First-principles data

In2AlPSb2 (space group I-4m2), (100) face, 6.6 Å thick layer by HSE06 hybrid DFT => electron affinity 4.47 eV
In2Ga3As3Sb2 (space group Cm), (010) face, 6.4 Å thick layer by r2SCAN meta-GGA => electron affinity 4.51 eV